Simulation summary

PET-OMAD-S+D3(BJ) (machine-learned potential) gives monoclinic Cu2In2S3Se [C2, No. 5] a ΔEf of -0.49 eV atom⁻¹.